Simulation summary

compound, symmetry, theory, lattice thermal conductivity along the a axis at 300 K from the Boltzmann transport equation with r2SCAN [W/m·K], κph(300 K) parallel to b from the Peierls–Boltzmann equation at the r²SCAN level [W/m·K], phonon thermal conductivity along the c axis at 300 K from r2SCAN Boltzmann transport calculations [W/m·K], "Λ at κ_cum/κL = 0.5 (r2SCAN phonon BTE, 300 K) [nm]", "κL (avg., isotopically pure, 300 K, r2SCAN-BTE) [W/m·K]", "four-phonon contribution to the total scattering rate of heat-carrying phonons at 300 K (BTE, r2SCAN) [%]"
In6Ti2O13, R-3, r²SCAN, 4.74, 4.74, 4.66, 48.8, 4.71, 5.4